r2SCAN+rVV10 gives SnBi2Se2Te2 in R3m (+1.6% biaxial strain in the (0001) plane, other dimensions held) a calculated energy gap of 0.00 eV.
r2SCAN predicts that NiLuZn in No. 189 has a C33 of 120.0 GPa, a C44 of 53.77 GPa, a Poisson's ratio from the Hill-averaged bulk and shear moduli of 0.384, an aggregate compressional wave velocity V_P of 3.732 km s⁻¹, a polycrystalline transverse sound velocity of 1.618 km s⁻¹ and a Θ_D (elastic) of 213.0 K.
MACE-MPA-0 (machine-learned potential) gives CoRh in No. 38 a G_Hill of 95.80 GPa, a Hill Young's modulus E_H of 250.4 GPa, a Poisson's ratio from the Hill-averaged bulk and shear moduli of 0.307, an aggregate compressional wave velocity V_P of 5.718 km s⁻¹, a polycrystalline transverse sound velocity of 3.017 km s⁻¹ and a Θ_D (elastic) of 429.6 K.
r2SCAN+D4 gives MgCd2BeS4 in No. 6 a volume of 21.5 Å^3/atom.
OFR2 gives ordered GeS1.5Se0.5 in No. 6 (remark: doubtful: it includes the strain energy of another functional's geometry) a ΔE_f of -0.26 eV/atom.
optB88-vdW predicts that Ir6Zn3ZrAl2 in No. 71 (+1.5% biaxial strain in the (100) plane, other dimensions held) has a density of electronic states g(E) within roughly 0.4 eV on either side of the Fermi level of 0.251 states/eV per atom.
PBEsol predicts that Al2Sn2Se3S in Fmm2 (-4.5% uniaxial strain along [010]) has a lowest zone-center optical phonon frequency (negative if imaginary) of 50.70 cm-1.
PBEsol predicts that Sr2Fe2OSe2F2 in No. 139 (at 4 GPa) (remark: without LO-TO splitting) has a highest Γ-point phonon frequency of 482 cm-1.
SG4 predicts that SrCaLa2Cu in No. 123 has a density of electronic states g(E) within roughly 0.2 eV on either side of the Fermi level of 1.685 states/eV per atom.
optPBE-vdW predicts that ordered Ti4Zn0.5Cd0.5 in No. 65 has a ΔE_f of -0.03 eV/atom.
PBEsol predicts that ordered In0.25Al0.75Bi in No. 156 (on the lattice of InAl3Sb4) has an avg. NN distance r_NN of 2.691 Å and an average of the 4 shortest interatomic distances from the Bi site of 2.709 Å.
HSE06 predicts that Mg4SSe2Te in No. 115 (+1.6% uniaxial strain along [110], other dimensions held) has a calculated energy gap of 2.81 eV.